We ran PBEsol on AuBiNb2O6 in Pmm2 and found that its longest Au bond length in the first coordination shell is 3.197 Å.